First-principles data

1T-HfS2 (P-3m1), interstitial Fe by r2SCAN+rVV10 → iron Bader net charge at a total defect charge of +3 1.37 e, iron Bader net charge at a total defect charge of +2 1.18 e, iron Bader net charge at a total defect charge of +1 0.95 e, iron Bader net charge at a total defect charge of 0 0.68 e
α-molybdenum ditelluride, Fe(Mo) by r2SCAN+rVV10 → iron Bader net charge at a total defect charge of +1 0.41 e, iron Bader net charge at a total defect charge of 0 0.43 e, iron Bader net charge at a total defect charge of -1 0.45 e
luzonite Ga0.75Al0.25As, Fe(Ga), atomically ordered alloy by r2SCAN → iron Bader net charge at a total defect charge of 0 0.86 e, iron Bader net charge at a total defect charge of -1 0.74 e